Computed values

hexagonal Bi1 C2 In1 Nb4 in P-6m2; r²SCAN; heat of formation: -0.41 eV atom⁻¹
monoclinic Pt3 S3 Se1 Te2 in Cm; rVV10; heat of formation: -0.37 eV atom⁻¹